r²SCAN+D3(BJ) gives BiNS2F6 in Cmmm (remark: doubtful) a hole mass (harmonic mean over directions) of 1.204 m_e.
MN15 predicts that SnCoCl6 in R-3 has a largest spin moment on one atom of 2.643 μB.